{"compound": "O₂Si≡Si• centre near the SiO2/Si(001) interface, model 2", "system": "0.9 Å into the amorphous SiO2 from interface 1, total charge -1, reaction: Si-H + H in a bond of the channel → bare Si + H2", "method": "HISS", "remark": "one path at one site in one model; the bonds that change differ from those named; an end point may not be fully relaxed; the same calculation in HSE06 missed its lab check", "energy of the initial state relative to the neutral dangling bond alone, H2 in the gas and an electron at the conduction edge of Si [eV]": 0.02}